According to r2SCAN molecular dynamics, the O PKA in HfO₂ (baddeleyite-type monoclinic phase with a < b < c and β = 99°, 192-atom cell, T = 0 K, one run, primary knock-on atom bonded to 4 Hf, launched with 20.6 eV at ~3° off [1̄00] and 43° from head-on with a bonded neighbour, aimed to miss the O atom 2.2 Å ahead by 1.2 Å) (remark: may be off, as a trajectory didn't conserve energy well) has an E_kin of the PKA at 2.88 fs of 19.11 eV, an E_kin of the PKA at 3.62 fs of 18.15 eV, an E_kin of the PKA at 5.99 fs of 13.85 eV, an E_kin of the PKA at 8.77 fs of 9.61 eV, an E_kin of the PKA at 13.15 fs of 8.04 eV and an E_kin of the PKA at 19.08 fs of 6.31 eV.
According to r2SCAN molecular dynamics, a recoiling N atom in Si3N4 (β-Si3N4 structure, on a threefold axis, bonded to 3 Si, 182-atom cell at 0 K, kicked along [-0.81 1 -0.19 -0.42], 18° from pointing at a bonded neighbour, on a line that passes 0.6 Å from the Si atom 1.6 Å ahead, one trajectory after a recoil of 32.6 eV) has an E_kin of the PKA at 26.92 fs of 3.61 eV, an E_kin of the PKA at 38.41 fs of 1.11 eV, an E_kin of the PKA at 57.92 fs of 1.06 eV, an E_kin of the PKA at 87.71 fs of 0.82 eV, an E_kin of the PKA at 130.21 fs of 0.17 eV and an E_kin of the PKA at 197.01 fs of 0.06 eV.
At the r2SCAN molecular dynamics level, the Si PKA in SiC [P6₃mc] (one simulation of a 22.6 eV primary knock-on atom with 4 bonds to C on one of the crystallographically distinct 4H sites, supercell of 192 atoms at 0 K, launched towards one bonding partner roughly 3° off their axis, 3° from the direction to a bonded atom and 109° from the c axis, along a line missing the carbon atom 1.9 Å ahead by 0.1 Å) shows an E_kin of the PKA at 413.35 fs of 0.03 eV.